formula	symmetry	system	method	remark	result
amorphous ternary oxide containing indium and gallium in a mole ratio of 2 to 1	-	Ga atom (bonded to 4 O; 3.90 Å from the defect) at interstitial H (charge -1; as H on metal; nearest metals In at 1.8 Å, In at 2.0 Å, In at 2.1 Å, Ga at 3.2 Å and In at 3.5 Å)	LAK on r2SCAN geometries	such values missed their lab check; a learned potential made the glass; usually not the lowest form at this charge	quadrupole interaction constant C_Q of the ⁷¹Ga nucleus 19.7 MHz
Mg+Mo co-substituted rocksalt GaN (cation-site fractions: 12.5% Mg, 4.17% Mo)	-	fully relaxed Ga40Mg6Mo2N48 supercell, one special quasi-random structure	HSE06 on r2SCAN+rVV10 geometries	this method missed its lab check	theoretical bandgap (counting any defect levels) 1.97 eV
alpha-quartz GeO2	P3121	complex of Hf incorporated on the Ge sublattice and N incorporated on the O sublattice, charge-state-specific ground-state geometry	HSE06	the pair may not be bound; not checked against measurements	ΔEf (q = -1, EF = E_VBM) at a hydrostatic volume change ΔV/V0 = -1.5% 76 meV; ΔEf (q = -1, EF = E_VBM) at a hydrostatic volume change ΔV/V0 = +1.5% -79 meV; formation enthalpy change of the defect in charge state -1 with -2% equibiaxial strain in the (001) plane, Fermi energy at the valence-band edge 130 meV; formation enthalpy change of the defect in charge state -1 with +2% equibiaxial strain in the (001) plane, Fermi energy at the valence-band edge -175 meV; E_form(ε = -1%) − E_form(ε = 0), uniaxial σ ∥ [100], q = -1, EF = EV, lowest-energy orientation -9 meV; E_form(ε = +1%) − E_form(ε = 0), uniaxial σ ∥ [100], q = -1, EF = EV, lowest-energy orientation -62 meV
initial adduct of WCl5 with Si(NH2)(OSiH3)3 in their gas-phase reaction to form W(NHSi(OSiH3)3)Cl4 and HCl	-	doublet; second reactant: a molecular model of an amino group on oxide; surface modeled: silicon oxynitride	ωB97X-D3(BJ)	-	distance between the H and Cl atoms that become bonded in the reaction 2.67 Å; Mayer bond order for the hydrogen–chlorine bond established in the course of the reaction 0.00
O vacancy near the interface of an amorphous HfO2 layer on a WS2 monolayer	-	a-HfO2 side, 5.1 Å from interface 2, site with 3 Hf nearest neighbors	HSE06+D3(BJ)	one site in one model	total spin moment in charge state 0 0.00 Bohr magnetons; shortest Hf–Hf internuclear distance across the vacancy with defect charge q = 0 3.44 Å
(101) surface of α-cristobalite SiO2 with 4.9 Q³ silanols/nm²	-	band of the antisymmetric Si-O stretch of O bonded to two Si (one mode per cell) at the reacting site before the step O-SiMe3* + BCl3 → O-BCl2* + SiMe3Cl (earlier: SiMe3(NMe2) binds at O-H and loses NMe2 as HNMe2), computational cell 1.6 nm² in area	r2SCAN+rVV10	such values missed their lab check in r2SCAN+rVV10	harmonic frequency 1086 cm^-1; harmonic frequency with H replaced by D 1086 cm^-1
bare monoclinic ZrO2(-111)	-	ordered monolayer of the carboxylic acid C12H24O2 (R-COOH → RCOO* + H*, R = undecyl, H* on a surface anion), 2.25 molecules per nm², 1 per cell	optB88-vdW on rev-vdW-DF2 geometries	this kind of calculation missed its lab check; such changes were mostly too negative	work function shift relative to the uncoated surface, from the vacuum potential step in the absence of band bending -1.14 eV
the reaction SiH3CH3* → CH3* + SiH3* on Si-terminated Mo3Si(110) precovered with 3.7 N(CH3)2 per nm²	-	1.35 nm² cell	RPBE//rev-vdW-DF2	not checked against measurements; the layer rearranges into a higher form than its reference, and a lower one may exist; the search may have missed a lower arrangement of the layer	reaction energy at infinite separation of the adsorbed species 1.42 eV
rhombohedral LaAlO3	R-3c	He migration by the interstitial mechanism, path: the lowest for long-range travel, charge 0	PBEsol	not checked against measurements	E_mig 0.85 eV
elementary step NH3* + O* → NH2* + OH* on Al/Ru-terminated RuAl(110)	-	-	optB88-vdW//rev-vdW-DF2	the same calculation in rev-vdW-DF2 missed its lab check; the barrier may be too low, as DFT didn't follow the whole path	activation barrier from reactants adsorbed at infinite separation 1.15 eV
clean GaN(10-10) surface	-	surface Ga atom (bonded to 3 N, and to Cl of the adsorbate; 0.2 Å below the adsorbate-free surface's top heavy atom) beside intact adsorbed Cl2, coverage 1.01 × 10¹⁴ cm⁻²	r2SCAN+rVV10	at best metastable, as a reacted form is lower	shortest Ga-N bond distance 1.87 Å; max. Ga-N bond distance 1.89 Å; substrate–adsorbate bond distance d(Ga–Cl) 2.34 Å
pristine monoclinic HfO2(001)	-	surface O atom (bonded to 2 Hf; 0.1 Å below the adsorbate-free surface's top heavy atom) beside intact adsorbed RuCp2, coverage 0.95 × 10¹⁴ cm⁻²	PBEsol ΔSCF on r2SCAN+rVV10 geometries	its lab check passed, but had no case like this; the surface is metastable, as it has a lower form; a bond of the surface opens	binding energy Eb of the oxygen 1s level with respect to the vacuum level of the surface without adsorbates (calibrated to one measured line) 535.01 eV; O 1s binding energy shift relative to the substrate peak -1.18 eV
(010)-oriented β-Ga2O3 with a hydroxylated surface (terminal OH: 5.8 × 10¹⁴ cm⁻², bridging OH: 5.8 × 10¹⁴ cm⁻²)	-	F atom (in F5W; bonded to W; accepting an H bond from O; one of 4 alike) of the adsorbed product of the step O-H* + WF6 → O-WF5* + HF, coverage 0.73 × 10¹⁴ cm⁻²	HSE06 ΔSCF on r2SCAN+rVV10 geometries	not checked against measurements; the product may have lower forms	F 1s BE shift (reference: F attached to W in WF6 vapor) -2.37 eV
Si0.5Ge0.5(100)-2×1 with one F saturating the dangling bond of each dimer atom	-	etch step (*GeF)(*Si)2SiF + HF(g) → (*Si)2SiF2 + *GeHF (HF breaking the Si-Ge dimer bond), 1.22 nm² surface cell, reaction at Si breaking its 2.47 Å bond, initial-state bond distances 1.60 Å (F), 2.35 Å (Si), 2.36 Å (Si) and 2.47 Å (Ge)	rev-vdW-DF2//r2SCAN+rVV10	r2SCAN+rVV10 missed its lab check on barriers; one random arrangement of the alloy	reaction barrier measured from the adsorbed initial state 1.30 eV
AlN(10-10) surface with one terminal Al-F bond per top-layer Al and one terminal N-H bond per top-layer N	-	etch step *Al + *NH2 + HF(g) → *Al-F + NH3(g) (HF turning NH2 into NH3; once the site has reacted with 1 HF), simulation box with 0.93 nm² in-plane area	r2SCAN+rVV10	not checked against measurements; a higher saddle may lie on the way; the saddle covers only a later part of the step	reaction barrier measured from the adsorbed initial state 0.11 eV; TS energy relative to isolated reactants -0.49 eV; overall energy barrier (largest increase from any state to a subsequent one, including desorption) 1.25 eV
a shorted capacitor of polar (Pca21) ZrO2 (111) between Ru(0001) electrodes	-	6 cation planes thick, hcp Ru strained to fit the film, abrupt single-domain model, polarization counted from cubic fluorite, with 1/2 N added for each outermost cation at its top interface, polarized toward the top interface	LDA on r2SCAN+rVV10 geometries	not checked against measurements	ΔΦBn (top interface, vs. stoichiometric interface) 0.18 eV